r²SCAN with spin–orbit coupling gives electrons in δ-tungstia a highest power factor over relaxation time (300 K) of 15 ×10¹⁰ W/(m K² s), a highest power factor over relaxation time (600 K) of 29 ×10¹⁰ W/(m K² s) and a highest power factor over relaxation time (900 K) of 45 ×10¹⁰ W/(m K² s).
HSE06 with spin–orbit coupling gives holes in rhombohedral RbBO2 (rubidium metaborate) (space group R-3c) (remark: The holes are so heavy that they may hop rather than move in bands, which the calculation assumes) a highest power factor over relaxation time (300 K) of 5.3 ×10¹⁰ W/(m K² s), a highest power factor over relaxation time (600 K) of 5.2 ×10¹⁰ W/(m K² s) and a highest power factor over relaxation time (900 K) of 4.1 ×10¹⁰ W/(m K² s).
HSE06 with spin–orbit coupling gives electrons in Si(PO4)(OH) (space group C2/c) a highest power factor over relaxation time (300 K) of 2.9 ×10¹⁰ W/(m K² s), a highest power factor over relaxation time (600 K) of 8.0 ×10¹⁰ W/(m K² s) and a highest power factor over relaxation time (900 K) of 14 ×10¹⁰ W/(m K² s).
r²SCAN with spin–orbit coupling gives holes in rhombohedral InTe (indium(II) telluride) (space group R-3m) (remark: The undoped crystal's own electrons and holes change the coefficient by 10 μV/K or more up to 10¹⁸ per cm³ at 600 K and up to 10¹⁹ at 900 K, and the second set's often at heavier doping and lower temperature too. Those values hang on the gap, and on giving electrons and holes the same relaxation time. r2SCAN usually makes a gap too narrow. HSE06 gives these bands a gap of 0.84 eV) a highest power factor over relaxation time (300 K) of 3.4 ×10¹⁰ W/(m K² s), a highest power factor over relaxation time (600 K) of 8.9 ×10¹⁰ W/(m K² s) and a highest power factor over relaxation time (900 K) of 15 ×10¹⁰ W/(m K² s).
HSE06 with spin–orbit coupling gives holes in Ba2SrSnO (space group Imma) a highest power factor over relaxation time (with a coefficient of at least 100 microvolt per K, 600 K) of 8.3 ×10¹⁰ W/(m K² s) and a highest power factor over relaxation time (with a coefficient of at least 100 microvolt per K, 900 K) of 15 ×10¹⁰ W/(m K² s).
r²SCAN with spin–orbit coupling predicts that holes in monoclinic SrGe3S4 (space group Pm) (remark: The undoped crystal's own electrons and holes change the coefficient by 10 μV/K or more up to 10¹⁸ per cm³ at 900 K, and the second set's often at heavier doping and lower temperature too. Those values hang on the gap, and on giving electrons and holes the same relaxation time. r2SCAN usually makes a gap too narrow. HSE06 gives these bands a gap of 1.19 eV) has a highest power factor over relaxation time (300 K) of 8.0 ×10¹⁰ W/(m K² s), a highest power factor over relaxation time (600 K) of 18 ×10¹⁰ W/(m K² s) and a highest power factor over relaxation time (900 K) of 30 ×10¹⁰ W/(m K² s).
r²SCAN with spin–orbit coupling predicts that electrons in orthorhombic YBO2Se (space group Cmc21) has a highest power factor over relaxation time (300 K) of 11 ×10¹⁰ W/(m K² s), a highest power factor over relaxation time (600 K) of 31 ×10¹⁰ W/(m K² s) and a highest power factor over relaxation time (900 K) of 51 ×10¹⁰ W/(m K² s).
r²SCAN with spin–orbit coupling predicts that holes in IrSb2 (space group P21/c) (remark: The undoped crystal's own electrons and holes change the coefficient by 10 μV/K or more up to 10¹⁸ per cm³ at 600 K and up to 10¹⁹ at 900 K, and the second set's often at heavier doping and lower temperature too. Those values hang on the gap, and on giving electrons and holes the same relaxation time. HSE06 gives these bands a gap of 0.81 eV) has a highest power factor over relaxation time (300 K) of 16 ×10¹⁰ W/(m K² s), a highest power factor over relaxation time (600 K) of 41 ×10¹⁰ W/(m K² s) and a highest power factor over relaxation time (900 K) of 66 ×10¹⁰ W/(m K² s).
HSE06 with spin–orbit coupling gives holes in monoclinic GaAl3N4 (gallium aluminum nitride) (space group Pm) a highest power factor over relaxation time (300 K) of 15 ×10¹⁰ W/(m K² s), a highest power factor over relaxation time (600 K) of 42 ×10¹⁰ W/(m K² s) and a highest power factor over relaxation time (900 K) of 65 ×10¹⁰ W/(m K² s).
HSE06 with spin–orbit coupling gives electrons in monoclinic Y4Te3Se2S2 (space group C2/m) a highest power factor over relaxation time (300 K) of 27 ×10¹⁰ W/(m K² s), a highest power factor over relaxation time (600 K) of 53 ×10¹⁰ W/(m K² s) and a highest power factor over relaxation time (900 K) of 69 ×10¹⁰ W/(m K² s).
r²SCAN with spin–orbit coupling gives holes in tetragonal Ba5Sb2O2 (space group P4/mmm) (remark: The undoped crystal's own electrons and holes change the coefficient by 10 μV/K or more up to 10¹⁸ per cm³ at 600 K and up to 10¹⁹ at 900 K, and the second set's often at heavier doping and lower temperature too. Those values hang on the gap, and on giving electrons and holes the same relaxation time. r2SCAN usually makes a gap too narrow. HSE06 gives these bands a gap of 0.68 eV) a highest power factor over relaxation time (with a coefficient of at least 100 microvolt per K, 300 K) of 2.5 ×10¹⁰ W/(m K² s).
HSE06 with spin–orbit coupling predicts that holes in tetragonal CuGa3P2Se2 (space group P-4m2) has a highest power factor over relaxation time (300 K) of 12 ×10¹⁰ W/(m K² s), a highest power factor over relaxation time (600 K) of 33 ×10¹⁰ W/(m K² s) and a highest power factor over relaxation time (900 K) of 53 ×10¹⁰ W/(m K² s).
HSE06 with spin–orbit coupling predicts that electrons in tetragonal YBi(AsO4)2 (space group I-4m2) has a highest power factor over relaxation time (300 K) of 7.8 ×10¹⁰ W/(m K² s), a highest power factor over relaxation time (600 K) of 19 ×10¹⁰ W/(m K² s) and a highest power factor over relaxation time (900 K) of 31 ×10¹⁰ W/(m K² s).
HSE06 with spin–orbit coupling gives electrons in orthorhombic NaCu2NbS4 (sodium copper niobium sulfide) (space group Ama2) a highest power factor over relaxation time (with a coefficient of at least 100 microvolt per K, 300 K) of 9.0 ×10¹⁰ W/(m K² s).
HSE06 with spin–orbit coupling predicts that electrons in BaSr3Ti4O12 (space group I4mm) has a highest power factor over relaxation time (with a coefficient of at least 100 microvolt per K, 300 K) of 8.1 ×10¹⁰ W/(m K² s).
r²SCAN with spin–orbit coupling gives holes in Ag2SnTe2S (space group Cmc21) (remark: The undoped crystal's own electrons and holes change the coefficient by 10 μV/K or more up to 10¹⁹ per cm³ at 300 K, up to 10²⁰ at 600 K and up to 10²⁰ at 900 K, and the second set's often at heavier doping and lower temperature too. Those values, of which some even have their sign reversed, hang on the gap, and on giving electrons and holes the same relaxation time. r2SCAN usually makes a gap too narrow. HSE06 gives these bands a gap of 0.52 eV) a highest power factor over relaxation time (300 K) of 9.4 ×10¹⁰ W/(m K² s), a highest power factor over relaxation time (600 K) of 19 ×10¹⁰ W/(m K² s) and a highest power factor over relaxation time (900 K) of 26 ×10¹⁰ W/(m K² s).